Calculated properties

- Ca2HfN2H in P-3m1: DFT (r2SCAN) E$_{form}$ -1.29 eV/atom
- marcasite-type iron diselenide, temperature: 600: a constant relaxation time in r²SCAN with spin-orbit coupling thermopower of the undoped material at 600 K 97 μV/K